Task: estimate the r2SCAN0 result for Ba24LaO32Sr7 (R3m, No. 160).
Answer: volume 20.1 Å³/atom

Q: What does r2SCAN+U+rVV10 give for Cs2MnCl5 (P4/mmm)?
A: The volume is 32.3 Å³/atom.